formula, theory, remark, shortest Ta-Ta distance [Å]
Σ5 (210)[001] symmetric tilt grain boundary in bcc Ta, r²SCAN, may include another fault beside the boundary; may depend on the cell's size, 2.63